DFT results

At the HSE06+D3 level, CdI2-type SiS2 (P-3m1) shows a calculated band gap of 2.27 eV. According to HSE06, CdHfN$_2$ (P3m1, trigonal) (remark: without LO-TO splitting) has a top optical phonon of 673 cm⁻¹. According to HSE06+D3(BJ), Ge$_2$S$_5$SnTe (P1, triclinic) (lattice fixed to that of Hf$_2$SnS$_5$Te) has a calculated band gap of 0.96 eV. According to PBEsol, Pb$_6$S$_5$ (C2/m, monoclinic) has an energy of formation of -0.43 eV per atom. According to PBEsol+D3(BJ), BaLi$_2$Te$_2$ (I4/mmm, tetragonal) has a volume of 26.1 Å³ per atom. According to optB88-vdW, Al$_2$Co$_5$La (I4/mmm, tetragonal) (remark: doubtful: it includes the strain energy of another functional's geometry) has an energy of formation of -0.09 eV per atom. According to PET-MAD-S 1.6 (machine-learned potential), tetragonal MoO$_4$Sr (+1.5% biaxial strain parallel to (001), zero out-of-plane strain) has an energy relative to the unstrained cell of 3.563 meV/atom and a mean in-plane stress, positive in tension of 2.511 GPa. According to HSE06, ScFePt2 (C2/m) has a density of states within about 0.4 eV of the Fermi level of 0.264 states/eV per atom, a spin polarisation near the Fermi level of -43.13 % and a largest spin moment on one atom of 3.363 μB. According to MACE-MPA-0+D3(BJ) (machine-learned potential), BaBi2O4 (C2/m) (at 6 GPa) has a volume of 17.1 Å³ per atom. At the r2SCAN level, BaSe$_2$Te (P4mm, tetragonal) ((001)-plane biaxial strain: -2%) shows a lattice constant a of 5.305 Å, a lattice constant c of 4.384 Å, a density of 5.692 g/cm³, a mean distance to the nearest neighbour of 2.911 Å, a shortest distance from Se to its first shell of neighbours of 2.741 Å and a longest distance from Se to its first shell of neighbours of 2.741 Å. At the r²SCAN+D4 level, Ba$_2$I$_6$RbTl (R3, rhombohedral) shows an energy of formation of -1.91 eV per atom. According to r²SCAN+D3(BJ), Al$_4$As$_2$InP$_3$ (R3m, rhombohedral) has a mean electronic relative permittivity of 8.086, a long-wavelength refractive index (mean over directions) of 2.844 and a birefringence (extraordinary less ordinary index) of 0.021.